Calculated properties

With DFT-PBE, we obtain for the Sn_Sc defect (site 2 of 2) in tetragonal GeSc2Te4 (I-4m2, #119) (1 of 10 replaced) an avg. dopant–NN distance (6 neighbors) of 3.103 Å.
Calculations on the F_N defect (next to 3 V and 3 Zr) in trigonal HfZrVN3 (P3m1, #156) (with 16.7% fluorine) with DFT-PBE yield an avg. dopant–NN distance (6 neighbors) of 2.735 Å.
With DFT-r2SCAN, we obtain for the Ga_Sn defect (site 3 of 4) in monoclinic Au3Cu5Sn8 (P2/m, #10) (with 12.5% gallium) an avg. dopant–NN distance (6 neighbors) of 2.695 Å and a ΔV_atom/V_atom of -2.287 %.
Calculations on the Cu_Zn defect in monoclinic ordered H2Cd0.5Zn0.5O2 (P2/m, #10) (1 of 4 replaced) with r²SCAN+D3(BJ) (remark: doubtful: the result may have an error that comes from the set-up or the analysis) yield an avg. dopant–NN distance (6 neighbors) of 2.147 Å.
With DFT-PBEsol, we obtain for Al substituting for Ni in NiO (Fm-3m) (6.25% Al) (remark: not the ground state) an avg. dopant–NN distance (6 neighbors) of 1.921 Å.
Calculations on Pb substituting for Sc (site 2 of 2) in YSc2InN4 (I-4m2) (1 in 8) with DFT-PBE (remark: doubtful) yield an avg. dopant–NN distance (6 neighbors) of 2.443 Å.
With DFT-PBEsol, we obtain for the Sn_Sb defect (site 2 of 2) in β-Sb2Te3 (C2/m, #12) (1 of 12 replaced) an avg. dopant–NN distance (6 neighbors) of 3.112 Å and a ΔV_atom/V_atom of 0.023 %.
With DFT-PBEsol, we obtain for the N_C defect (next to 6 Zr) in rhombohedral Hf2Zr2WC5 (R-3m, #166) (with 6.67% nitrogen) (remark: doubtful: the cells may differ in a second way, such as a distortion that only some of them made, so their differences needn't come from the stated change) an avg. dopant–NN distance (6 neighbors) of 2.304 Å.
With DFT-r2SCAN, we obtain for F substituting for C (next to 3 Mo and 3 Ti) in TiMo3CN3 (P3m1) (25% F) an avg. dopant–NN distance (6 neighbors) of 2.448 Å and a ΔV_atom/V_atom of 4.474 %.
Calculations on Al substituting for Ge (site 5 of 5) in Ge5S2Te3 (Cm) (20% Al) with DFT-PBEsol yield an avg. dopant–NN distance (6 neighbors) of 2.860 Å.
Calculations on Ti substituting for Bi in Li2NbBiO6 (R-3) (1 in 4) with DFT-PBE yield an avg. dopant–NN distance (6 neighbors) of 2.013 Å and a ΔV_atom/V_atom of -2.678 %.
With DFT-PBE, we obtain for Al substituting for Co in CoF2 (P42/mnm) (1 in 8) an avg. dopant–NN distance (6 neighbors) of 1.858 Å and a ΔV_atom/V_atom of -0.848 %.
Calculations on the F_O defect (site 3 of 4) in monoclinic ordered Mg0.75Cd0.125Zn0.125O (P2/m, #10) (with 12.5% fluorine) with DFT-r2SCAN (remark: doubtful: the result may have an error that comes from the set-up or the analysis) yield an avg. dopant–NN distance (6 neighbors) of 2.306 Å.
Calculations on the Pd_Co defect in cubic ScZrCo4 (F-43m, #216) (1 of 16 replaced) with DFT-PBEsol yield an avg. dopant–NN distance (6 neighbors) of 2.504 Å.
Calculations on the Sb_Ge defect in argutite (GeO2) (1 of 8 replaced) with DFT-PBEsol (remark: doubtful) yield an avg. dopant–NN distance (6 neighbors) of 2.006 Å.
Calculations on Ir substituting for Ru in LiRuF6 (R-3) (1 in 4) with DFT-PBE yield an avg. dopant–NN distance (6 neighbors) of 1.914 Å.
Calculations on the Bi_Mo defect in rhombohedral LiMoC2 (R-3m, #166) (1 of 7 replaced) with DFT-r2SCAN yield an avg. dopant–NN distance (6 neighbors) of 2.377 Å.
Calculations on Mn substituting for Ti in Sr2TiNbO6 (P4/mmm) (1 in 4) with DFT-r2SCAN (remark: doubtful: the cell's symmetry or starting geometry may have kept it from a lower structure) yield an avg. dopant–NN distance (6 neighbors) of 2.090 Å.
Calculations on the Sb_Ta defect (site 3 of 3) in trigonal TaMoCN (P3m1, #156) (with 16.7% antimony) with DFT-r2SCAN (remark: doubtful: the result may have an error that comes from the set-up or the analysis) yield an avg. dopant–NN distance (6 neighbors) of 2.665 Å.
With DFT-r2SCAN, we obtain for the Sb_W defect in hexagonal W2MoN3 (P-6m2, #187) (1 of 8 replaced) an avg. dopant–NN distance (6 neighbors) of 2.599 Å and a ΔV_atom/V_atom of 8.779 %.
Calculations on Se substituting for N (site 6 of 6) in In2GaAl3N6 (P3m1) (16.7% Se) with DFT (LDA) yield an avg. dopant–NN distance (6 neighbors) of 2.778 Å and a ΔV_atom/V_atom of 22.24 %.
With DFT-r2SCAN, we obtain for Sb substituting for Se in Pb2SeTe (P-1) (1 in 8) an avg. dopant–NN distance (6 neighbors) of 3.159 Å.
Calculations on the Bi_Sn defect in tetragonal Cd3SnTe4 (P4/mmm, #123) (1 of 4 replaced) with DFT-r2SCAN (remark: doubtful: the cell's symmetry or starting geometry may have kept it from a lower structure) yield an avg. dopant–NN distance (6 neighbors) of 3.111 Å.
Calculations on the Sn_Hf defect (site 1 of 2) in tetragonal ordered Hf0.5Zr0.5N (P4/nmm, #129) (with 25% tin) with DFT-PBEsol yield an avg. dopant–NN distance (6 neighbors) of 2.666 Å and a ΔV_atom/V_atom of 8.053 %.